First-principles data

| Crystal | Symmetry | Case | Functional | Total spin magnetic moment of the cell [Bohr magnetons] | Maximum local spin moment [Bohr magnetons] |
|---|---|---|---|---|---|
| RbLi2BiCl6 | R-3 | Si_Bi, 1 in 4 | r²SCAN+rVV10 | 1 | 0.341 |